DFT-r2SCAN gives monoclinic potassium gadolinium fluoride (K3GdF6) (P2_1/c) a cell volume per atom of 18.9 Å^3/atom.

r²SCAN+rVV10 gives the (0001) surface of Zr5Sb3 (P63/mcm) a work function Φ of 3.32 eV.

r²SCAN+rVV10 gives tetragonal rubidium indium telluride (RbInTe2) (I4/mcm) a calculated energy band gap of 1.41 eV.

r²SCAN+rVV10 predicts that Dy6IrO12 (R-3) has a cell volume per atom of 13.3 Å^3/atom.

r²SCAN+rVV10 gives tetragonal Ba4In2Te2Se5 (P4/mbm) a total magnetic moment per atom of 0.00 μB per atom.

DFT-r2SCAN gives the (111) surface plane of cubic europium ruthenium hydride (Eu2RuH6) (Fm-3m) a surface energy σ of 0.58 J m-2.

the study of adsorption in HSE06+D4 (starting from r²SCAN's structures) gives a monoclinic La-Pd-Cu compound La2Pd4Cu3(001) slab (C2/m) (slab: large) an adsorption energy E_ads of CO calculated using HSE06 with the D4 dispersion correction of -1.335 eV.

DFT-r2SCAN predicts that monoclinic Sc6As5Te (C2/m) has a formation enthalpy of -1.57 eV atom⁻¹.